DFT results

TASK run on NbAg3S4 in P-43m, Cd incorporated on the Ag sublattice (Cd_Ag), on 1 of 12 sublattice sites finished: net spin moment of the cell = 1 μB, largest spin moment on one atom = 0.369 μB